Calculated properties

Compound & Symmetry & Functional & Remark & Result \\
\hline
β-Al1.25In0.25Ga0.5O3/β-Al1.25Ga0.75O3 on β-Al1.25Ga0.75O3(−201) & - & a dielectric-dependent hybrid+SOC & this method failed a lab check: barrier for holes & valence band offset ΔE_v (positive if lower in β-Al1.25Ga0.75O3) 0.304 eV \\
LaMg(110) (Pm-3m)/CuBSe2(101) (I-42d) & - & r2SCAN+rVV10 with HSE06 band edges & this method failed a lab check: a barrier's change between two metals on one substrate & barrier height Φ_Bn 1.15 eV; barrier height Φ_Bp 1.20 eV \\
Ag(100) (Fm-3m)/As2S3(010) (P2_1/c) interface & - & r2SCAN+rVV10 & - & shortest interatomic distance across the interface 2.54 angstrom; interfacial dipole shift -0.328 eV \\
1L α-In2Se3 (tetrahedral In down)/Ni(100) interface & - & r2SCAN+rVV10 with HSE06 band edges & the sheet didn't stay whole; this method failed a lab check: a barrier's change between two contacts, against spectra & barrier height Φ_Bn 0.268 eV; barrier height Φ_Bp 1.27 eV \\
YN(100) (Fm-3m)/MgSb2O6(001) (P4_2/mnm) interface & - & r2SCAN+rVV10 & - & work of separation W_sep 2.39 J/m^2; shortest interatomic distance across the interface 2.14 angstrom; interfacial dipole shift -3.10 eV \\
SnS(100) (Pnma)/KDyS2(10-14) (R-3m) heterostructure & - & r2SCAN+rVV10 with HSE06 band edges & 4f levels left out & valence band offset ΔE_v (positive if lower in KDyS2) 1.29 eV; conduction band offset ΔE_c (positive if lower in KDyS2) -0.644 eV \\
Ca/AlGaSb2(110) contact & - & DFT (r2SCAN) & - & interfacial energy σ -2.54 J/m^2 \\
LaSF(001) (P4/nmm)/PrSF(001) (P4/nmm) interface, lattice match 2 & - & r2SCAN+rVV10 & - & work of separation W_sep 0.278 J/m^2; shortest interatomic distance across the interface 3.33 angstrom; interfacial dipole shift -0.0162 eV \\
BaHCl(001) (P4/nmm)/MoSe2(0001) (P6_3/mmc) heterostructure & - & r2SCAN+rVV10 with HSE06 band edges & - & valence band offset ΔE_v (positive if lower in MoSe2) -0.988 eV; conduction band offset ΔE_c (positive if lower in MoSe2) 2.04 eV \\
CaMg2N2(10-11) (P-3m1)/As2S3(010) (P2_1/c) interface & - & r2SCAN+rVV10 & - & work of separation W_sep 0.529 J/m^2; shortest interatomic distance across the interface 2.51 angstrom; interfacial dipole shift -0.858 eV \\
ZnRh2O4(100) (Fd-3m)/LaP(100) (Fm-3m) heterostructure & - & r2SCAN+rVV10 with HSE06 band edges & - & valence band offset ΔE_v (positive if lower in LaP) -0.896 eV; conduction band offset ΔE_c (positive if lower in LaP) 1.96 eV \\
Al(100) (Fm-3m)/ZnGeP2(110) (I-42d) interface, lattice match 2 & - & r2SCAN+rVV10 & this method failed a lab check: work of separation & work of separation W_sep 1.23 J/m^2 \\
IrO2(101) (P4_2/mnm)/MgF2(101) (P4_2/mnm) interface, lattice match 2 & - & r2SCAN+rVV10 & this method failed a lab check: work of separation & work of separation W_sep 2.38 J/m^2 \\
Fm-3m Ir2P(100) on I4/mcm Pt3Ge(101), fit 2 & - & r2SCAN+rVV10 & - & work of separation W_sep 4.19 J/m^2; shortest interatomic distance across the interface 2.43 angstrom; Φ(Ir2P) − Φ(Pt3Ge) -0.287 eV \\
Pnma BaCu2S2(001) on P3121 Te(10-10) & - & r2SCAN+rVV10 with HSE06 band edges & - & valence band offset ΔE_v (positive if lower in Te) -0.588 eV; conduction band offset ΔE_c (positive if lower in Te) 1.03 eV \\
Hf(0001) (P6_3/mmc)/AlGa3N4(010) (Cm) [wurtzite (11-20)] & - & r2SCAN+rVV10 with HSE06 band edges & this method failed a lab check: a barrier's change between two metals on one substrate & barrier height Φ_Bn 0.884 eV; barrier height Φ_Bp 2.85 eV \\
Ag(111) on SnO(001) (litharge structure) & - & r2SCAN+rVV10 & - & interfacial distance 2.55 angstrom \\
R3m BaTiO3(11-20) on P63mc InN(11-20) & - & r2SCAN+rVV10 with HSE06 band edges & - & valence band offset ΔE_v (positive if lower in InN) -2.08 eV; conduction band offset ΔE_c (positive if lower in InN) 0.902 eV \\
Pbcm TlF(201) on Fd-3m Si(110), fit 2 & - & r2SCAN+rVV10 & - & work of separation W_sep 0.594 J/m^2; shortest interatomic distance across the interface 1.66 angstrom; interfacial dipole shift -1.26 eV \\
CaBiO2I & I4mm & r2SCAN+rVV10 & - & K_0 50 GPa \\
GaP(110) (F-43m)/HfO2(010) (Pbca) heterostructure & - & r2SCAN+rVV10 with HSE06 band edges & - & valence band offset ΔE_v (positive if lower in HfO2) 3.49 eV; conduction band offset ΔE_c (positive if lower in HfO2) -0.309 eV \\
NdPO4(010) (P2_1/c)/CaF2(111) (Fm-3m) interface & - & r2SCAN+rVV10 & - & work of separation W_sep 0.668 J/m^2; shortest interatomic distance across the interface 2.28 angstrom; interfacial dipole shift 0.661 eV \\
Pb(100) (Fm-3m)/ZnTiO3(10-14) (R-3) interface & - & r2SCAN+rVV10 & this method failed a lab check: work of separation & work of separation W_sep 0.514 J/m^2 \\
MoSi2(001) (I4/mmm)/GeO2(01-11) (P3_121), lattice match 2 & - & r2SCAN+rVV10 with HSE06 band edges & this method failed a lab check: a barrier's change between two metals on one substrate & barrier height Φ_Bn 1.48 eV; barrier height Φ_Bp 3.96 eV \\
Pm-3m TiRu(110) on Pm-3m TiTc(110) & - & r2SCAN+rVV10 & - & work of separation W_sep 6.17 J/m^2; shortest interatomic distance across the interface 2.61 angstrom; Φ(TiRu) − Φ(TiTc) -0.0525 eV \\
HfO2(111) (Fm-3m)/Bi2Te2Se(0001) (R-3m) heterostructure & - & r2SCAN+rVV10 with HSE06 band edges & - & valence band offset ΔE_v (positive if lower in Bi2Te2Se) -1.99 eV; conduction band offset ΔE_c (positive if lower in Bi2Te2Se) 3.14 eV \\
Au(100) (Fm-3m)/BaMoO4(001) (I4_1/a) interface & - & r2SCAN+rVV10 & - & shortest interatomic distance across the interface 2.56 angstrom; interfacial dipole shift 0.796 eV \\
WS2(0001) (P6_3/mmc)/InP(111)B (F-43m) heterostructure & - & r2SCAN+rVV10 with HSE06 band edges & - & valence band offset ΔE_v (positive if lower in InP) -0.651 eV; conduction band offset ΔE_c (positive if lower in InP) -0.529 eV \\
Ag13Cu27 & P1, No. 1 & DFT (r2SCAN) & - & atomic volume 13.4 Å³ per atom \\
LiBr(110) (Fm-3m)/AlGaN2(100) (Pmc2_1) [wurtzite (11-20)] heterostructure & - & r2SCAN+rVV10 with HSE06 band edges & - & valence band offset ΔE_v (positive if lower in AlGaN2) -1.04 eV; conduction band offset ΔE_c (positive if lower in AlGaN2) 0.701 eV \\
AlF3(01-12) (R-3c)/InSe(0001) (P6_3/mmc) interface & - & r2SCAN+rVV10 & - & work of separation W_sep 0.193 J/m^2; shortest interatomic distance across the interface 3.00 angstrom; interfacial dipole shift 0.176 eV \\
PtSi3–amorphous Al2O3 interface & - & DFT (r2SCAN) & a learned potential made the glass; this method failed a lab check: effective work function on HfO₂ & effective work function (EWF) 4.12 eV \\